{"compound": "Al2ScIn3N6", "space_group": "C2", "method": "DFT (PBEsol)", "volume [Å³ per atom]": 11.0}
{"compound": "Pb2HgF6", "space_group": "I4/mmm", "method": "DFT (r2SCAN)", "volume [Å³ per atom]": 16.1}
{"compound": "Ti2Si3C5", "space_group": "P3m1, #156", "system": "ε_[0001] = +0.5%, uniaxial", "method": "DFT (PBEsol)", "volume [Å³ per atom]": 11.3}
{"compound": "B3 AlP", "method": "DFT (PBEsol)", "volume [Å³ per atom]": 20.4}